Relaxed structures from a DFT study of a vacancy of Ge next to interstitial F in Ge (Fd-3m); at the measured lattice

They can include metastable forms, forms that only their symmetry keeps from distorting, and reference structures, such as a clean host or a free molecule. Many lattices were held, and may come from another functional. Learned potentials proposed many of the starting structures, and made any amorphous part.

A supercell with the defect (1 F and 215 Ge atoms, charge -1, net moment 2 μB), relaxed in HSE06:
216
Lattice="-16.9712 0.0001 0 -0.0001 16.9732 0 0 0 -16.9735" pbc="T T T"
Ge -16.269 0.702 -16.268
Ge -10.612 0.707 -16.272
Ge -4.946 0.713 -16.268
Ge -13.433 3.53 -16.271
Ge -2.119 3.546 -16.269
Ge -7.759 3.555 -16.273
Ge -16.251 6.36 -16.28
Ge -10.601 6.364 -16.269
Ge -4.852 6.459 -16.305
Ge -13.445 9.19 -16.267
Ge -7.778 9.2 -16.261
Ge -16.359 11.893 -16.317
Ge -10.615 12.022 -16.266
Ge -5.004 12.075 -16.275
Ge -13.46 14.83 -16.272
Ge -2.125 14.843 -16.263
Ge -7.796 14.866 -16.267
F -2.854 9.579 -15.508
Ge -0.746 7.897 -15.062
Ge -12.02 2.121 -14.857
Ge -6.36 2.131 -14.854
Ge -0.706 2.127 -14.859
Ge -14.846 4.949 -14.859
Ge -9.185 4.953 -14.855
Ge -3.525 4.983 -14.864
Ge -12.022 7.78 -14.86
Ge -6.351 7.786 -14.862
Ge -14.857 10.614 -14.855
Ge -9.199 10.613 -14.851
Ge -12.026 13.442 -14.854
Ge -0.699 13.409 -14.879
Ge -14.854 16.261 -14.855
Ge -3.531 16.271 -14.856
Ge -6.396 13.467 -14.838
Ge -9.199 16.276 -14.849
Ge -3.799 10.812 -14.585
Ge -2.085 6.452 -13.528
Ge -16.296 9.177 -13.493
Ge -13.442 0.708 -13.442
Ge -7.779 0.716 -13.438
Ge -2.12 0.713 -13.441
Ge -16.269 3.545 -13.441
Ge -10.608 3.54 -13.444
Ge -4.938 3.552 -13.45
Ge -13.441 6.368 -13.443
Ge -7.771 6.367 -13.443
Ge -10.615 9.192 -13.439
Ge -13.438 12.022 -13.445
Ge -7.799 12.031 -13.426
Ge -2.116 12.083 -13.377
Ge -16.271 14.837 -13.448
Ge -10.615 14.856 -13.438
Ge -4.952 14.862 -13.435
Ge -5.072 9.194 -13.315
Ge -0.721 4.997 -12.064
Ge -14.856 2.124 -12.027
Ge -9.194 2.13 -12.024
Ge -3.533 2.131 -12.027
Ge -12.025 4.953 -12.03
Ge -6.358 4.954 -12.03
Ge -14.866 7.786 -12.041
Ge -9.191 7.783 -12.03
Ge -3.527 7.785 -12.035
Ge -12.028 10.61 -12.027
Ge -0.704 10.598 -12.03
Ge -14.851 13.434 -12.031
Ge -9.204 13.447 -12.015
Ge -3.552 13.472 -11.985
Ge -12.028 16.27 -12.022
Ge -6.366 16.275 -12.021
Ge -0.709 16.263 -12.032
Ge -6.447 10.631 -11.94
Ge -16.268 0.704 -10.614
Ge -10.612 0.713 -10.609
Ge -4.949 0.716 -10.608
Ge -13.44 3.537 -10.615
Ge -7.776 3.543 -10.611
Ge -2.115 3.554 -10.626
Ge -16.267 6.367 -10.618
Ge -10.607 6.365 -10.617
Ge -4.945 6.367 -10.616
Ge -13.444 9.195 -10.613
Ge -7.83 9.191 -10.557
Ge -2.128 9.199 -10.608
Ge -16.265 12.017 -10.614
Ge -10.616 12.022 -10.605
Ge -4.963 12.03 -10.587
Ge -13.444 14.85 -10.608
Ge -7.783 14.857 -10.605
Ge -2.12 14.869 -10.589
Ge -12.027 2.126 -9.195
Ge -6.363 2.13 -9.193
Ge -0.709 2.125 -9.203
Ge -14.853 4.951 -9.202
Ge -9.189 4.958 -9.198
Ge -3.533 4.953 -9.202
Ge -12.022 7.779 -9.202
Ge -6.357 7.783 -9.195
Ge -0.707 7.783 -9.201
Ge -14.856 10.606 -9.194
Ge -9.223 10.614 -9.163
Ge -3.537 10.613 -9.187
Ge -12.03 13.438 -9.191
Ge -6.372 13.447 -9.182
Ge -0.708 13.43 -9.196
Ge -14.858 16.264 -9.195
Ge -9.197 16.273 -9.19
Ge -3.54 16.277 -9.186
Ge -13.439 0.701 -7.781
Ge -7.779 0.713 -7.774
Ge -2.118 0.708 -7.773
Ge -16.264 3.531 -7.785
Ge -10.602 3.537 -7.784
Ge -4.944 3.541 -7.778
Ge -13.434 6.364 -7.788
Ge -7.77 6.365 -7.779
Ge -2.12 6.364 -7.786
Ge -16.271 9.192 -7.777
Ge -10.624 9.189 -7.763
Ge -4.95 9.192 -7.771
Ge -13.443 12.02 -7.776
Ge -7.782 12.022 -7.77
Ge -2.122 12.022 -7.771
Ge -16.268 14.844 -7.778
Ge -10.613 14.85 -7.774
Ge -4.95 14.856 -7.772
Ge -14.85 2.115 -6.368
Ge -9.192 2.127 -6.359
Ge -3.531 2.123 -6.364
Ge -0.704 4.947 -6.372
Ge -12.016 4.95 -6.371
Ge -6.358 4.953 -6.361
Ge -14.845 7.778 -6.372
Ge -9.184 7.779 -6.364
Ge -3.527 7.78 -6.364
Ge -12.029 10.608 -6.357
Ge -6.361 10.61 -6.359
Ge -0.709 10.605 -6.359
Ge -14.855 13.434 -6.361
Ge -9.196 13.438 -6.357
Ge -3.534 13.443 -6.36
Ge -12.026 16.263 -6.36
Ge -6.365 16.27 -6.358
Ge -0.709 16.256 -6.361
Ge -16.265 0.698 -4.95
Ge -13.432 3.529 -4.954
Ge -2.116 3.53 -4.952
Ge -16.257 6.358 -4.961
Ge -10.599 6.364 -4.952
Ge -10.606 0.701 -4.947
Ge -4.946 0.708 -4.943
Ge -7.772 3.537 -4.945
Ge -4.944 6.367 -4.945
Ge -13.441 9.192 -4.945
Ge -7.774 9.195 -4.942
Ge -2.121 9.19 -4.941
Ge -16.269 12.018 -4.94
Ge -10.611 12.02 -4.943
Ge -4.942 12.022 -4.949
Ge -13.44 14.845 -4.946
Ge -2.116 14.831 -4.927
Ge -7.779 14.85 -4.942
Ge -12.018 2.115 -3.535
Ge -6.361 2.124 -3.529
Ge -0.704 2.115 -3.538
Ge -14.845 4.948 -3.542
Ge -3.528 4.949 -3.54
Ge -9.185 4.951 -3.533
Ge -12.015 7.778 -3.541
Ge -6.346 7.786 -3.52
Ge -0.682 7.768 -3.546
Ge -14.857 10.598 -3.529
Ge -9.193 10.606 -3.529
Ge -3.533 10.614 -3.53
Ge -12.025 13.434 -3.53
Ge -6.357 13.434 -3.536
Ge -0.729 13.386 -3.488
Ge -14.853 16.258 -3.533
Ge -9.192 16.264 -3.528
Ge -3.533 16.26 -3.532
Ge -13.436 0.698 -2.121
Ge -7.773 0.704 -2.117
Ge -2.12 0.702 -2.117
Ge -16.258 3.528 -2.128
Ge -10.601 3.531 -2.122
Ge -4.946 3.545 -2.117
Ge -13.426 6.358 -2.129
Ge -7.769 6.367 -2.118
Ge -2.111 6.362 -2.133
Ge -16.282 9.199 -2.105
Ge -10.61 9.192 -2.115
Ge -4.89 9.174 -2.09
Ge -13.447 12.018 -2.116
Ge -7.772 12.017 -2.121
Ge -16.27 14.833 -2.117
Ge -10.608 14.844 -2.117
Ge -4.94 14.838 -2.115
Ge -2.073 11.897 -2.033
Ge -14.847 2.115 -0.711
Ge -9.183 2.125 -0.706
Ge -3.529 2.127 -0.709
Ge -12.014 4.947 -0.71
Ge -0.692 4.949 -0.724
Ge -6.319 4.999 -0.692
Ge -14.841 7.77 -0.733
Ge -9.186 7.783 -0.707
Ge -3.311 7.913 -0.665
Ge -12.028 10.605 -0.706
Ge -6.354 10.596 -0.713
Ge -14.9 13.386 -0.685
Ge -9.19 13.43 -0.706
Ge -3.508 13.41 -0.717
Ge -12.026 16.256 -0.706
Ge -6.356 16.263 -0.705
Ge -0.708 16.257 -0.707
Ge -0.896 10.244 -0.529

A supercell with the defect (1 F and 215 Ge atoms, charge -1), relaxed in HSE06:
216
Lattice="-16.9712 0.0001 0 -0.0001 16.9732 0 0 0 -16.9735" pbc="T T T"
Ge -16.334 11.948 -16.383
Ge -16.262 0.701 -16.271
Ge -10.612 0.716 -16.271
Ge -4.951 0.706 -16.268
Ge -13.44 3.539 -16.274
Ge -7.767 3.547 -16.261
Ge -2.116 3.539 -16.271
Ge -16.271 6.347 -16.332
Ge -10.605 6.369 -16.269
Ge -4.874 6.395 -16.26
Ge -13.458 9.185 -16.28
Ge -7.773 9.196 -16.259
Ge -10.611 12.015 -16.267
Ge -5.005 12.112 -16.269
Ge -13.439 14.845 -16.274
Ge -2.126 14.847 -16.263
Ge -7.806 14.876 -16.265
F -2.89 9.616 -15.505
Ge -0.991 7.768 -15.241
Ge -12.025 2.128 -14.854
Ge -6.369 2.115 -14.852
Ge -0.707 2.12 -14.86
Ge -14.862 4.957 -14.867
Ge -9.19 4.958 -14.852
Ge -12.027 7.784 -14.863
Ge -6.352 7.779 -14.854
Ge -14.905 10.612 -14.905
Ge -12.033 13.427 -14.858
Ge -0.685 13.413 -14.899
Ge -14.849 16.261 -14.857
Ge -3.533 16.271 -14.854
Ge -3.556 4.917 -14.83
Ge -9.196 10.608 -14.849
Ge -6.406 13.49 -14.83
Ge -9.214 16.277 -14.845
Ge -3.821 10.852 -14.567
Ge -16.455 9.159 -13.664
Ge -13.455 6.375 -13.455
Ge -2.126 6.394 -13.511
Ge -13.465 11.999 -13.458
Ge -16.27 14.837 -13.452
Ge -13.442 0.709 -13.443
Ge -7.789 0.708 -13.436
Ge -2.12 0.706 -13.437
Ge -16.271 3.543 -13.444
Ge -10.612 3.543 -13.441
Ge -4.961 3.508 -13.426
Ge -7.77 6.366 -13.438
Ge -10.614 9.19 -13.44
Ge -7.799 12.031 -13.427
Ge -2.118 12.112 -13.383
Ge -10.623 14.849 -13.438
Ge -4.962 14.878 -13.425
Ge -5.074 9.198 -13.313
Ge -0.724 4.973 -12.053
Ge -14.961 7.798 -12.142
Ge -0.728 10.58 -12.076
Ge -14.853 2.125 -12.029
Ge -9.199 2.127 -12.021
Ge -3.535 2.114 -12.018
Ge -6.364 4.943 -12.023
Ge -12.033 4.959 -12.03
Ge -9.196 7.78 -12.028
Ge -3.534 7.779 -12.035
Ge -12.034 10.603 -12.034
Ge -14.855 13.43 -12.032
Ge -9.208 13.444 -12.017
Ge -3.558 13.49 -11.981
Ge -12.03 16.267 -12.025
Ge -6.376 16.278 -12.011
Ge -0.707 16.26 -12.029
Ge -6.45 10.631 -11.937
Ge -13.497 9.186 -10.67
Ge -16.267 0.707 -10.616
Ge -10.615 0.706 -10.609
Ge -4.951 0.708 -10.598
Ge -13.441 3.539 -10.615
Ge -7.783 3.539 -10.603
Ge -2.126 3.545 -10.619
Ge -16.278 6.374 -10.634
Ge -10.614 6.366 -10.614
Ge -4.95 6.366 -10.617
Ge -7.83 9.187 -10.557
Ge -2.129 9.196 -10.614
Ge -16.276 11.996 -10.641
Ge -10.62 12.019 -10.606
Ge -4.961 12.031 -10.588
Ge -13.443 14.849 -10.611
Ge -7.785 14.851 -10.602
Ge -2.123 14.876 -10.581
Ge -12.025 2.124 -9.199
Ge -6.365 2.127 -9.187
Ge -0.708 2.125 -9.203
Ge -14.853 4.959 -9.208
Ge -9.194 4.958 -9.192
Ge -3.535 4.958 -9.197
Ge -12.045 7.782 -9.222
Ge -6.36 7.78 -9.19
Ge -0.708 7.782 -9.203
Ge -14.857 10.603 -9.204
Ge -9.221 10.613 -9.166
Ge -3.538 10.608 -9.19
Ge -12.029 13.437 -9.195
Ge -6.371 13.444 -9.179
Ge -0.711 13.42 -9.21
Ge -14.854 16.264 -9.201
Ge -9.198 16.269 -9.189
Ge -3.543 16.277 -9.173
Ge -13.436 0.702 -7.785
Ge -7.778 0.706 -7.771
Ge -2.117 0.716 -7.775
Ge -16.265 3.538 -7.789
Ge -10.604 3.533 -7.783
Ge -4.946 3.543 -7.774
Ge -13.437 6.367 -7.788
Ge -7.773 6.367 -7.773
Ge -2.118 6.369 -7.782
Ge -16.269 9.19 -7.782
Ge -10.617 9.187 -7.77
Ge -4.948 9.19 -7.773
Ge -13.438 12.015 -7.782
Ge -7.781 12.019 -7.767
Ge -2.12 12.015 -7.775
Ge -16.264 14.838 -7.792
Ge -10.61 14.845 -7.777
Ge -4.95 14.849 -7.764
Ge -14.848 2.122 -6.374
Ge -9.188 2.124 -6.361
Ge -3.533 2.128 -6.361
Ge -12.015 4.952 -6.371
Ge -6.357 4.959 -6.353
Ge -0.701 4.952 -6.371
Ge -14.844 7.78 -6.37
Ge -3.524 7.784 -6.36
Ge -12.022 10.601 -6.364
Ge -6.354 10.603 -6.353
Ge -0.704 10.604 -6.357
Ge -14.852 13.429 -6.369
Ge -9.193 13.437 -6.357
Ge -3.53 13.428 -6.354
Ge -12.02 16.263 -6.366
Ge -6.362 16.267 -6.356
Ge -0.709 16.255 -6.377
Ge -9.165 7.782 -6.341
Ge -16.257 0.69 -4.97
Ge -13.429 3.531 -4.957
Ge -16.256 6.359 -4.957
Ge -13.431 9.196 -4.955
Ge -13.433 14.843 -4.953
Ge -10.601 0.702 -4.95
Ge -4.945 0.709 -4.944
Ge -7.772 3.539 -4.945
Ge -2.114 3.54 -4.946
Ge -10.598 6.366 -4.949
Ge -4.932 6.376 -4.931
Ge -7.717 9.186 -4.89
Ge -2.108 9.185 -4.929
Ge -16.262 12.024 -4.942
Ge -10.605 12.015 -4.948
Ge -4.931 11.999 -4.923
Ge -7.776 14.849 -4.943
Ge -2.115 14.847 -4.949
Ge -0.7 2.096 -3.559
Ge -12.012 2.122 -3.538
Ge -6.359 2.125 -3.532
Ge -14.839 4.945 -3.547
Ge -9.179 4.959 -3.532
Ge -3.52 4.959 -3.522
Ge -12.016 7.78 -3.543
Ge -0.653 7.786 -3.53
Ge -14.844 10.603 -3.542
Ge -9.182 10.603 -3.528
Ge -3.485 10.613 -3.483
Ge -12.018 13.429 -3.534
Ge -6.355 13.43 -3.531
Ge -0.711 13.431 -3.524
Ge -14.845 16.263 -3.541
Ge -9.186 16.265 -3.531
Ge -3.531 16.261 -3.537
Ge -6.245 7.798 -3.425
Ge -16.227 3.476 -2.158
Ge -13.416 0.69 -2.129
Ge -7.771 0.707 -2.118
Ge -2.117 0.701 -2.124
Ge -10.598 3.538 -2.121
Ge -4.943 3.543 -2.114
Ge -2.053 6.348 -2.114
Ge -13.43 6.36 -2.13
Ge -7.752 6.375 -2.108
Ge -10.605 9.189 -2.117
Ge -16.281 9.266 -2.105
Ge -13.444 12.023 -2.124
Ge -7.747 11.996 -2.11
Ge -2.006 11.95 -2.056
Ge -16.258 14.848 -2.128
Ge -10.595 14.838 -2.122
Ge -4.936 14.837 -2.116
Ge -4.723 9.16 -1.931
Ge -0.653 4.88 -0.76
Ge -14.858 7.786 -0.76
Ge -14.827 2.097 -0.714
Ge -9.184 2.126 -0.706
Ge -3.527 2.12 -0.707
Ge -12.016 4.952 -0.713
Ge -6.331 4.976 -0.69
Ge -9.184 7.782 -0.706
Ge -12.029 10.604 -0.71
Ge -6.311 10.58 -0.687
Ge -14.865 13.428 -0.704
Ge -9.177 13.42 -0.703
Ge -3.49 13.413 -0.731
Ge -12.01 16.255 -0.705
Ge -6.358 16.26 -0.707
Ge -0.704 16.259 -0.71
Ge -0.893 10.31 -0.528
Ge -3.144 7.771 -0.425
